Calculated properties

Formula & Space group & Method & Remark & Enthalpy of mixing ΔH_mix from the C2/m end members KBr₂ and KI₂ [meV/atom] \\
\hline
K₂I₃Br & #12 & HSE06 & doubtful: the cell and its end members may not have kept one structure & 58.94 \\